compound & space group & system & theory & effective mass of electrons [m_0] \\
\hline
In$_{2}$GaBNP$_{3}$ & P1, #1 & (010) plane strained biaxially by -2% & DFT (r2SCAN) & 0.18 \\
SiCl$_{4}$ & I$\bar{4}$3m, #217 & 1.5 GPa & PBEsol+D3(BJ) & 3.46 \\
CaCdC$_{2}$O$_{6}$ & R$\bar{3}$, #148 & - & hybrid DFT (HSE06) & 0.83 \\
Ba$_{2}$PbZr$_{3}$O$_{9}$ & C2, #5 & (100)-plane biaxial strain: +3.6%, cell clamped out of plane & DFT (r2SCAN) & 0.80 \\
Ca$_{2}$CrO$_{3}$I & P4/nmm, #129 & - & HSE06+D3(BJ) & 2.24 \\
AuBr$_{3}$ & P2$_{1}$/c, #14 & at the lattice parameters of AuCl$_{3}$ & HLE17 & 0.80 \\
ZrSnSi2O8 & I-4 & -1.5% biaxial strain in the (001) plane & DFT (r2SCAN) & 0.52 \\
ordered Mg₀.₄Hg₀.₆Se₀.₂S₀.₂Te₀.₆ & C222₁, no. 20 & - & r²SCAN+D4 & 0.09 \\
HgN$_{4}$H$_{8}$Cl$_{2}$ & C2/m, #12 & - & PBEsol+D3 & 1.04 \\
C$_{7}$H$_{7}$NO$_{2}$Te$_{4}$ & P2$_{1}$/c, #14 & - & rMS-RPBEl & 3.62 \\
Mg$_{2}$RuH$_{6}$ & Fm$\bar{3}$m, #225 & - & MS2 & 0.75 \\
In$_{2}$AlGaSe$_{6}$ & R3m, #160 & +1.5% strain applied along the [11$\bar{2}$0] axis & r²SCAN+D3(BJ) & 0.16 \\